Computed values

Within r²SCAN+rVV10, In2AgAsSe2 (I-4m2, #119) is found to have an energy above hull of 15 meV/atom, a cohesive energy of 3.26 eV/atom and a density of 5.68 g/cm³.